Computed values

Lu4As3P (Pm-3m) / PBEsol / lowest optical phonon at the zone centre (negative if imaginary) 76.13 cm⁻¹
L10 FeNi (P4/mmm), +2% biaxial strain parallel to (001) / PET-OMat-S (machine-learned potential) / lowest optical phonon at the zone centre (negative if imaginary) 206.3 cm⁻¹